Simulation summary

compound & symmetry & case & theory & remark & result \\
\hline
Ag2SnBiTe4 & Imma & Imma order with 62% unlike pairs & DFT (r2SCAN) & - & DOS within ~0.4 eV of E$_{F}$ 0.388 states/eV per atom; relative energy vs. P2/m ordering 55.00 meV/atom \\
LaCoRhPt3 & Imma & - & DFT (PBEsol) & not the ground state & DOS within ~0.4 eV of E$_{F}$ 1.040 states/eV per atom; spin polarisation near the Fermi level -23.99 %; shear modulus (VRH average) 76.06 GPa; Young's modulus E in the Hill approximation 200.3 GPa; Poisson's ratio (Hill) 0.317; polycrystalline longitudinal sound velocity 4.453 km s⁻¹ \\
Au3 Co1 Sn3 & R-3 & - & hybrid DFT (HSE06) & - & DOS within ~0.4 eV of E$_{F}$ 0.328 states/eV per atom; spin polarisation near the Fermi level -4.50 %; largest local spin magnetic moment μ$_{spin}$ 2.030 Bohr magnetons \\
C4N5Se3 & P-1 & on the lattice of C4N5S3 & r2SCAN+D3(BJ)-ATM+SOC & - & DOS within ~0.4 eV of E$_{F}$ 0.172 states/eV per atom \\
As2 Ga1 In1 & Fd-3m & - & hybrid DFT (HSE06) & - & DOS within ~0.4 eV of E$_{F}$ 0.442 states/eV per atom \\
Ir1 Mg3 O6 & R-3 & -2% (0001) biaxial strain & DFT (r2SCAN) & - & DOS within ~0.4 eV of E$_{F}$ 0.619 states/eV per atom; elastic strain energy 6.996 meV/atom; mean in-plane stress (negative in compression) -5.072 GPa \\
Mn1 Pt2 Zr1 & I-4m2 & parallel spins & r2SCAN-L & - & DOS within ~0.4 eV of E$_{F}$ 0.462 states/eV per atom; spin polarisation near the Fermi level -43.38 %; largest local spin magnetic moment μ$_{spin}$ 3.684 Bohr magnetons \\
Pd1 Pt1 Si4 V6 & Pm & uniaxial ε_[010] = -3%, ε$_{⊥}$ = 0 & HSE12s & - & DOS within ~0.4 eV of E$_{F}$ 0.428 states/eV per atom \\